First-principles data

BaSrPt2Pb6 (Amm2) / PET-OMAD-S (machine-learned potential) / atomic volume 29.0 A^3/atom
τ-MnAl / DFT-HSE06 (remark: doubtful) / formation energy per atom -0.13 eV atom⁻¹; vs experimental value: MnAl (phase not stated): formation enthalpy -43.4 kJ/mol
Y3Co7Ir2 (R-3m) / DFT-HSE06 / calculated E_gap 0.00 eV
AgAu₅In₄Sb₄ (P1̄, no. 2) / revTPSS / N(E) within ~0.4 eV of E_F 0.383 states/eV per atom